Simulation summary

Task: estimate the r²SCAN result for BaSrIr₂ in Pmc2₁.
Answer: mean distance from Sr to its 13 nearest neighbours 3.636 Å